First-principles data

- Ru(10$\bar{1}$1) slab with a single H-for-Ru substitution at 2.3 Å depth, H displaced to one side of the vacant site, energy includes forming the vacancy: r2SCAN+rVV10 on rescaled rev-vdW-DF2 geometries (remark: the same calculation in rev-vdW-DF2 missed its lab check on pure metals) E$_f$(H_Ru) with μ_H = ½ E(H$_2$, g) and μ_Ru from bulk Ru 2.62 eV, ΔE$_{seg}$ (this site minus the equivalent site at 4.4 Å depth) 0.03 eV
- bare GaAs(110), Cl atom (bonded to Zr, and to Ga of the surface; one of 2 alike) of intact adsorbed ZrCl4, coverage 0.74 per nm²: HSE06 ΔSCF on r2SCAN+rVV10 geometries (remark: not checked against measurements) Cl 2p3/2 core-electron binding energy shift (ΔCEBE) relative to Cl bound to Zr in an isolated ZrCl$_4$ molecule -2.19 eV